First-principles data

| Crystal | Symmetry | Method | Result |
|---|---|---|---|
| La2 Mg4 Ni1 Pd1 | Amm2 | r²SCAN | interband ε2 (0.5 eV) 62; interband ε2 (0.75 eV) 44; interband ε2 (1 eV) 32; interband ε2 (1.25 eV) 26; interband ε2 (1.5 eV) 26; interband ε2 (2 eV) 23 |
| Au1 Y2 Zn3 | Fmmm | r²SCAN | unscreened plasma energy of free electrons 4.65 eV; least unscreened plasma energy over polarisations 4.30 eV; lowest plasmon 12.90 eV; plasmonic quality −ε1/ε2 at 633 nm 0.78; sunlight absorbed by an opaque piece 35 %; daylight through a 10 nm film 43 % |
| Al2 Zn1 Zr3 | P4/mmm | r²SCAN | unscreened plasma energy of free electrons 4.50 eV; least unscreened plasma energy over polarisations 3.14 eV; lowest plasmon 15.97 eV; sunlight absorbed by an opaque piece 43 %; daylight through a 10 nm film 27 %; width of hyperbolic range 0.00 eV |
| ZrRuIr2 | P4/mmm | r²SCAN | plasma frequency 6.76 eV; rms Fermi velocity 5.21 ×10⁵ m/s; resistivity times mean free path 6.22 ×10⁻¹⁶ Ω m²; lowest plasma frequency 6.73 eV; highest plasma frequency 6.78 eV; resistivity times mean free path along best axis 6.17 ×10⁻¹⁶ Ω m² |
| Ir1 Nb1 Ni1 Rh1 | Pmmm | r²SCAN | log moment slope with log volume 2.05; hydrostatic bulk modulus 271 GPa |
| Al1 Pt2 | Pmma | r²SCAN | shear modulus 94.6 GPa; Young's modulus 249 GPa; Poisson ratio 0.32; density 15.8 g/cm³; hydrostatic bulk modulus 228 GPa; universal anisotropy index 0.30 |
| CH₁₀AlFN₂O₆P₂ | Cmcm | r2SCAN+rVV10 | shear modulus 12.9 GPa; Young's modulus 34.7 GPa; Poisson ratio 0.35; density 1.97 g/cm³; hydrostatic bulk modulus 27.9 GPa; universal anisotropy index 5.6 |
| Cu1 Pd2 Sn1 | P4/mmm | r²SCAN | states at the Fermi level 0.36 per eV per atom |
| Ca1 O6 Rh1 Sr2 | Fm3̄m | r²SCAN | Curie Weiss temperature -334 K |
| ScTiSnN | P-3m1 | r²SCAN | states at Fermi level with spin-orbit coupling 0.42 per eV per atom |
| Ni1 Pd1 Ti1 | C2/m | r²SCAN | states at the Fermi level 0.54 per eV per atom |
| Cs1 K1 Np1 S3 | C2/c | r2SCAN+rVV10 | hole mass (at 5° from c) 2.4 m_e; hole mass (along b) 12 m_e; hole mass (at 5° from the normal to the bc plane) 14 m_e |
| Cs1 F6 Na1 Si1 | P312 | r²SCAN | electrons per atom (filled shells, Cs 5p) 6.0; band centre from the valence band top (filled shells, Cs 5p) -3.99 eV; electrons per atom (filled shells, Si 3p) 0.6; band centre from the valence band top (filled shells, Si 3p) -3.67 eV; electrons per atom (filled shells, F 2p) 5.7; band centre from the valence band top (filled shells, F 2p) -1.63 eV |
| F5 Hf1 K1 O1 Rb2 | I4mm | r²SCAN | electron density of states mass 0.53 m_e; effective density of conduction states at 300 K 9.6e+18 per cm³; distance to the next conduction band 1.09 eV; hole mass 9.2 m_e; hole density of states mass 14 m_e; effective density of valence states at 300 K 1.3e+21 per cm³ |
| Ag4 Ga1 Mg1 | P4/mmm | r²SCAN | bulk modulus 85 GPa |
| Al1 Cu1 F6 Fr1 | Imma | r²SCAN | nearest neighbours (Al–F) 1.79 Å; nearest neighbours (Cu–F) 1.90 Å; nearest neighbours (Fr–F) 3.08 Å |
| Br2 I3 Tl5 | C2/m | HSE | calculated least direct gap 2.61 eV; calculated band gap with spin-orbit coupling 2.26 eV; calculated least direct gap with spin-orbit coupling 2.26 eV |
| Hf4MnIn3 | P4/mmm | r²SCAN | magnetisation 0.15 T; spin polarisation at Fermi level 5 % |
| YNiAu | C2/m | r²SCAN | volume 18.7 Å³ per atom |
| IrAsP | P21 | r2SCAN shifted to the HSE06 gap | refractive index at long wavelengths 3.90; electronic permittivity 15.2; refractive index at 589 nm 4.80; birefringence at long wavelengths 0.099; birefringence at 589 nm 0.391; onset of direct absorption at 1 per μm 1.92 eV |
| Ca1 Cr1 Np1 O6 | C2/c | r²SCAN | formation energy -2.83 eV per atom |
| Ni2 Rh1 S4 | P1̄ | HSE | sizes of the largest moments within atomic spheres (Ni) 0.55 μB |
| Ca1 Ga2 In4 | P4/nbm | r²SCAN | mean Bader basin volume (Ca) 15.9 Å³; mean Bader basin volume (In) 26.8 Å³; mean Bader basin volume (Ga) 24.7 Å³ |
| Ru1 Sc1 Zn1 Zr1 | P4mm | r²SCAN | states at the Fermi level 0.66 per eV per atom |